Within LDA on r2SCAN geometries, glide on (0001) with slip vector 1/3[112̄0] in AuSn [P6₃/mmc] (interplanar spacing 1.40 Å at the slip plane) (remark: not checked against measurements) is found to have an unstable stacking-fault energy, relaxed only along the normal of 782 mJ/m².
Slip by 1/6[11-2] on (111) in ZnS [F-43m] (in the glide set, with 10×10²⁰ free electrons per cm³) was studied in LDA on r2SCAN geometries (remark: not checked against measurements), where its unstable stacking-fault energy, relaxed only along the normal equals 868 mJ/m² and its GSFE at full slip (normal relaxation only) equals 24.6 mJ/m².
Glide on (111) with slip vector 1/6[1̄1̄2] in PbSe [Fm3̄m] was studied in LDA on r2SCAN geometries (remark: not checked against measurements; the crystal is soft or unstable, so it depends on the cell's height), where its unstable stacking-fault energy, relaxed only along the normal equals 365 mJ/m² and its GSFE at full slip (normal relaxation only) equals 315 mJ/m².
Slip by 1/3[1-100] on (0001) in InN [P63mc] (in the glide set, under 2% tensile biaxial strain in the plane) was studied in HSE06 on r2SCAN geometries (remark: not checked against measurements; the cell has little or no gap), where its unstable stacking-fault energy, relaxed only along the normal equals 1344 mJ/m² and its GSFE at full slip (normal relaxation only) equals 134 mJ/m².
Within DFT-r2SCAN, glide on (111) with slip vector 1/6[112̄] in CdTe [F4̄3m] (glide set) (remark: not checked against measurements) is found to have an unstable stacking-fault energy, relaxed only along the normal of 503 mJ/m², a normalised shear displacement at the peak of the γ-line, out-of-plane relaxation only of 0.5, a τ_max (relaxed only along the normal) of 6.31 GPa and a GSFE at full slip (normal relaxation only) of 10.9 mJ/m².
Within LDA on r2SCAN geometries, glide on (112̄2) with slip vector 1/3[1̄1̄23] in GaP [P6₃mc] (interplanar spacing 1.23 Å at the slip plane) (remark: not checked against measurements) is found to have an unstable stacking energy, atoms relaxed laterally as well as along the fault normal of 2017 mJ/m².
Glide on (110) with slip vector 1/2[11̄1] in RuGa [Pm3̄m] was studied in RPBE on r2SCAN geometries (remark: not checked against measurements), where its unstable stacking energy, atoms relaxed laterally as well as along the fault normal equals 578 mJ/m².
Within RPBE on r2SCAN geometries, glide on (111) with slip vector 1/2[11̄0] in Cu [Fm3̄m] (remark: not checked against measurements) is found to have an unstable stacking-fault energy, relaxed only along the normal of 464 mJ/m².
Slip by 1/6[11-2] on (111) in InP [F-43m] (in the glide set, under 3% compressive strain along the plane's normal, counting the work against that constant stress) was studied in LDA on r2SCAN geometries (remark: not checked against measurements), where its unstable stacking-fault energy, relaxed only along the normal equals 1291 mJ/m² and its GSFE at full slip (normal relaxation only) equals 29.7 mJ/m².
Within DFT-r2SCAN, slip by 1/3[-1-123] on (11-22) in Y [P63/mmc] (remark: not checked against measurements) is found to have an unstable stacking energy, atoms relaxed laterally as well as along the fault normal of 536 mJ/m² and a fractional slip displacement at the energy maximum, with lateral as well as normal relaxation of 0.72.
Glide on (0001) with slip vector 1/3[1̄100] in SiC [P6₃mc] (4H stacking, glide-set slip, normal tension set by 3% strain and held constant, its mechanical work counted in the energy) was studied in LDA on r2SCAN geometries (remark: not checked against measurements), where its unstable stacking-fault energy, relaxed only along the normal equals 2893 mJ/m² and its GSFE at full slip (normal relaxation only) equals 17.1 mJ/m².
Glide on (110) with slip vector 1/2[11̄0] in MgO [Fm3̄m] was studied in LDA on r2SCAN geometries (remark: not checked against measurements), where its unstable stacking-fault energy, relaxed only along the normal equals 1167 mJ/m².
Slip on (001) with slip vector [100] in W [Pm3̄n] (interplanar spacing 1.26 Å at the slip plane) was studied in RPBE on r2SCAN geometries (remark: not checked against measurements), where its unstable stacking-fault energy, relaxed only along the normal equals 3325 mJ/m².
Within HSE06 on r2SCAN geometries, slip by [001] on (100) in Ga2O3 [C2/m] (between atomic planes 1.82 Å apart, axes b < c < a) (remark: not checked against measurements) is found to have an unstable stacking-fault energy, relaxed only along the normal of 1401 mJ/m².
Within HSE06 on r2SCAN geometries, glide on (111) with slip vector 1/2[11̄0] in BN [F4̄3m] (shuffle set, 2% biaxial compressive strain in the slip plane) (remark: not checked against measurements) is found to have an unstable stacking energy, atoms relaxed laterally as well as along the fault normal of 7247 mJ/m².
Within DFT-r2SCAN, glide on (0001) with slip vector 1/3[21̄1̄0] in Mg [P6₃/mmc] (remark: not checked against measurements) is found to have an unstable stacking-fault energy, relaxed only along the normal of 322 mJ/m², a normalised shear displacement at the peak of the γ-line, out-of-plane relaxation only of 0.5 and a τ_max (relaxed only along the normal) of 3.23 GPa.